Calculated properties

Calculations on a Zn atom (bonded to 4 O; 3.84 Å from the defect) at an O vacancy holding one H (charge -1; as H on metal; the missing O was bonded to 2 Ga and 1 Zn; nearest metals Ga at 1.4 Å, Ga at 2.0 Å, Zn at 2.0 Å, Ga at 3.3 Å and Ga at 3.5 Å) in amorphous Ga-Zn oxide (Ga:Zn = 1:1) with r2SCAN (remark: not checked against measurements; a learned potential made the glass; metals trap two of the electrons; includes a lasting rearrangement of the glass; without the cell's charged background, about 0.2 eV higher per unit of positive charge; with the core hole its sign may differ) yield an initial-state Zn 1s binding-energy shift (relative to its element's mean in the defect-free film) of 0.03 eV and an initial-state Zn 1s binding-energy shift (relative to the same atom without the defect) of 0.14 eV.

With r2SCAN, we obtain for a Zn atom (bonded to 4 O; 3.93 Å from the defect) at an O vacancy holding one H (charge +1; as H on metal; the missing O was bonded to 4 Zn; nearest metals Zn at 1.9 Å, Zn at 2.0 Å, Zn at 2.0 Å, Zn at 3.0 Å and Zn at 3.5 Å) in amorphous In-Zn oxide (In:Zn = 1:3) (remark: not checked against measurements; a learned potential made the glass; without the cell's charged background, about 0.2 eV higher per unit of positive charge; with the core hole its sign may differ) an initial-state Zn 1s binding-energy shift (relative to its element's mean in the defect-free film) of -0.10 eV and an initial-state Zn 1s binding-energy shift (relative to the same atom without the defect) of 0.03 eV.

With r2SCAN, we obtain for a Zn atom (bonded to 4 O; 3.51 Å from the defect) at an O vacancy (charge 0; the missing O was bonded to 2 In and 2 Zn; nearest metals Zn at 1.6 Å, In at 1.9 Å, In at 2.4 Å, Zn at 2.6 Å and Ga at 3.3 Å) in amorphous In-Ga-Zn-O (In:Ga:Zn = 1:1:2) (remark: not checked against measurements; a learned potential made the glass; with the core hole its sign may differ) an initial-state Zn 1s binding-energy shift (relative to its element's mean in the defect-free film) of -0.54 eV and an initial-state Zn 1s binding-energy shift (relative to the same atom without the defect) of 0.01 eV.

Calculations on a Zn atom (neighbours O at 1.96, 1.97 and 1.98 Å; H at 1.64 Å; nearest metal Zn at 2.73 Å; 1.64 Å from the defect) at an O vacancy holding two H (charge 0; as two H on metals; the missing O was bonded to 1 Ga and 3 Zn; nearest metals Zn at 1.9 Å, Zn at 2.0 Å, Zn at 2.5 Å, Ga at 3.2 Å and Zn at 3.3 Å) in amorphous In-Ga-Zn oxide (In:Ga:Zn = 2:1:3) with r2SCAN (remark: not checked against measurements; a learned potential made the glass; with the core hole its sign may differ) yield an initial-state Zn 1s binding-energy shift (relative to its element's mean in the defect-free film) of 0.25 eV and an initial-state Zn 1s binding-energy shift (relative to the same atom without the defect) of 0.59 eV.

Calculations on a Zn atom (with a share of the trapped electrons; neighbours O at 1.97, 2.09 and 2.22 Å; nearest metal Zn at 2.39 Å; 3.76 Å from the defect) at interstitial H (charge -1; as a hydroxyl; nearest metals Ga at 2.4 Å, Zn at 2.5 Å, Zn at 3.1 Å, Ga at 3.1 Å and Zn at 3.2 Å) in amorphous gallium zinc oxide with an atomic Ga:Zn ratio of 2:1 with r2SCAN (remark: not checked against measurements; a learned potential made the glass; it may ionize in a larger cell; metals trap two of the electrons; without the cell's charged background, about 0.2 eV higher per unit of positive charge; with the core hole its sign may differ) yield an initial-state Zn 1s binding-energy shift (relative to its element's mean in the defect-free film) of 0.41 eV and an initial-state Zn 1s binding-energy shift (relative to the same atom without the defect) of 0.14 eV.

With r2SCAN, we obtain for a Zn atom (bonded to 4 O; 3.87 Å from the defect) at interstitial H (charge -1; as a hydroxyl; nearest metals In at 2.5 Å, In at 2.7 Å, In at 2.8 Å, In at 2.8 Å and In at 3.1 Å) in amorphous indium zinc oxide with an atomic In:Zn ratio of 1:1 (remark: not checked against measurements; a learned potential made the glass; it may ionize in a larger cell; metals trap two of the electrons, and in HSE06 such forms are almost never as stable as charge +1; without the cell's charged background, about 0.2 eV higher per unit of positive charge; with the core hole its sign may differ) an initial-state Zn 1s binding-energy shift (relative to its element's mean in the defect-free film) of -0.21 eV and an initial-state Zn 1s binding-energy shift (relative to the same atom without the defect) of 0.01 eV.

With r2SCAN, we obtain for a Zn atom (bonded to 4 O; 3.47 Å from the defect) at an O vacancy (charge 0; the missing O was bonded to 1 In and 3 Zn; nearest metals Zn at 1.7 Å, Zn at 1.7 Å, Zn at 1.7 Å, In at 2.5 Å and In at 3.4 Å) in amorphous indium zinc oxide with an atomic In:Zn ratio of 1:5 (remark: not checked against measurements; a learned potential made the glass; with the core hole its sign may differ) an initial-state Zn 1s binding-energy shift (relative to its element's mean in the defect-free film) of 0.26 eV and an initial-state Zn 1s binding-energy shift (relative to the same atom without the defect) of 0.05 eV.

Calculations on a Zn atom (bonded to 4 O; 2.78 Å from the defect) at an O vacancy (charge +2; the missing O was bonded to 2 In and 2 Zn; nearest metals In at 2.2 Å, Zn at 2.2 Å, In at 2.3 Å, Zn at 2.8 Å and Zn at 3.4 Å) in amorphous indium zinc oxide with an atomic In:Zn ratio of 1:2 with r2SCAN (remark: not checked against measurements; a learned potential made the glass; without the cell's charged background, about 0.2 eV higher per unit of positive charge; with the core hole its sign may differ) yield an initial-state Zn 1s binding-energy shift (relative to its element's mean in the defect-free film) of 0.12 eV and an initial-state Zn 1s binding-energy shift (relative to the same atom without the defect) of 0.12 eV.

Calculations on a Zn atom (bonded to 5 O; 3.48 Å from the defect) at an O vacancy (charge +2; the missing O was bonded to 1 In, 2 Ga and 1 Zn; nearest metals In at 2.3 Å, Ga at 2.3 Å, Ga at 2.4 Å, Zn at 2.9 Å and Ga at 3.0 Å) in amorphous In-Ga-Zn oxide (In:Ga:Zn = 3:2:1) with r2SCAN (remark: not checked against measurements; a learned potential made the glass; without the cell's charged background, about 0.2 eV higher per unit of positive charge; with the core hole its sign may differ) yield an initial-state Zn 1s binding-energy shift (relative to its element's mean in the defect-free film) of 0.44 eV and an initial-state Zn 1s binding-energy shift (relative to the same atom without the defect) of 0.30 eV.

With r2SCAN, we obtain for a Zn atom (bonded to 4 O; to 5 O without the defect; 3.22 Å from the defect) at an O vacancy holding two H (charge +2; as one H on metal and a hydroxyl; the missing O was bonded to 1 In and 2 Zn; nearest metals Zn at 1.9 Å, Zn at 2.0 Å, In at 2.2 Å, Zn at 2.7 Å and Zn at 3.1 Å) in amorphous In-Ga-Zn-O (In:Ga:Zn = 5:1:6) (remark: not checked against measurements; a learned potential made the glass; without the cell's charged background, about 0.2 eV higher per unit of positive charge; with the core hole its sign may differ) an initial-state Zn 1s binding-energy shift (relative to its element's mean in the defect-free film) of -0.03 eV and an initial-state Zn 1s binding-energy shift (relative to the same atom without the defect) of -0.02 eV.

Calculations on a Zn atom (bonded to 4 O; 3.82 Å from the defect) at interstitial H (charge -1; as H on metal; nearest metals Zn at 1.7 Å, In at 1.9 Å, In at 2.3 Å, In at 3.1 Å and In at 3.4 Å) in amorphous indium zinc oxide with an atomic In:Zn ratio of 5:1 with r2SCAN (remark: not checked against measurements; a learned potential made the glass; usually not the lowest form at this charge; without the cell's charged background, about 0.2 eV higher per unit of positive charge; with the core hole its sign may differ) yield an initial-state Zn 1s binding-energy shift (relative to its element's mean in the defect-free film) of -0.35 eV and an initial-state Zn 1s binding-energy shift (relative to the same atom without the defect) of 0.09 eV.

Calculations on a Zn atom (bonded to 3 O; to 4 O without the defect; 2.01 Å from the defect) at an O vacancy (charge 0; the missing O was bonded to 2 In and 1 Zn; nearest metals In at 1.8 Å, Zn at 2.0 Å, In at 2.1 Å, In at 3.5 Å and Ga at 3.5 Å) in amorphous In-Ga-Zn-O (In:Ga:Zn = 4:2:3) with r2SCAN (remark: not checked against measurements; a learned potential made the glass; with the core hole its sign may differ) yield an initial-state Zn 1s binding-energy shift (relative to its element's mean in the defect-free film) of 0.54 eV and an initial-state Zn 1s binding-energy shift (relative to the same atom without the defect) of 0.94 eV.

Calculations on a Zn atom (bonded to 4 O; 3.22 Å from the defect) at an O vacancy (charge 0; the missing O was bonded to 2 Ga and 1 Zn; nearest metals Ga at 1.5 Å, Zn at 1.8 Å, In at 2.5 Å, Ga at 3.0 Å and Zn at 3.2 Å) in amorphous In-Ga-Zn-O (In:Ga:Zn = 2:3:1) with r2SCAN (remark: not checked against measurements; a learned potential made the glass; with the core hole its sign may differ) yield an initial-state Zn 1s binding-energy shift (relative to its element's mean in the defect-free film) of -0.23 eV and an initial-state Zn 1s binding-energy shift (relative to the same atom without the defect) of -0.21 eV.

With r2SCAN, we obtain for a Zn atom (bonded to 4 O; 3.68 Å from the defect) at an O vacancy holding one H (charge -1; as H on metal; the missing O was bonded to 1 Ga and 2 Zn; nearest metals Zn at 1.3 Å, Zn at 2.0 Å, Ga at 2.7 Å, Ga at 3.2 Å and Ga at 3.4 Å) in amorphous gallium zinc oxide with an atomic Ga:Zn ratio of 1:2 (remark: not checked against measurements; a learned potential made the glass; metals trap two of the electrons, and in HSE06 such forms are almost never as stable as charge +1; without the cell's charged background, about 0.2 eV higher per unit of positive charge; with the core hole its sign may differ) an initial-state Zn 1s binding-energy shift (relative to its element's mean in the defect-free film) of -0.23 eV and an initial-state Zn 1s binding-energy shift (relative to the same atom without the defect) of -0.01 eV.

With r2SCAN, we obtain for a Zn atom (bonded to 4 O; 3.23 Å from the defect) at interstitial H (charge -1; as a hydroxyl; nearest metals In at 2.4 Å, In at 2.7 Å, In at 2.7 Å, In at 2.8 Å and Zn at 2.8 Å) in amorphous indium zinc oxide with an atomic In:Zn ratio of 2:1 (remark: not checked against measurements; a learned potential made the glass; the structure isn't a minimum in HSE06; it may ionize in a larger cell; metals trap two of the electrons, and in HSE06 such forms are almost never as stable as charge +1; without the cell's charged background, about 0.2 eV higher per unit of positive charge; with the core hole its sign may differ) an initial-state Zn 1s binding-energy shift (relative to its element's mean in the defect-free film) of -0.12 eV and an initial-state Zn 1s binding-energy shift (relative to the same atom without the defect) of 0.03 eV.

With r2SCAN, we obtain for a Zn atom (bonded to 4 O; 3.51 Å from the defect) at an O vacancy (charge +2; the missing O was bonded to 4 Zn; nearest metals Zn at 2.1 Å, Zn at 2.6 Å, Zn at 2.7 Å, Zn at 2.8 Å and Zn at 3.4 Å) in amorphous gallium zinc oxide with an atomic Ga:Zn ratio of 1:5 (remark: not checked against measurements; a learned potential made the glass; without the cell's charged background, about 0.2 eV higher per unit of positive charge; with the core hole its sign may differ) an initial-state Zn 1s binding-energy shift (relative to its element's mean in the defect-free film) of -0.18 eV and an initial-state Zn 1s binding-energy shift (relative to the same atom without the defect) of 0.18 eV.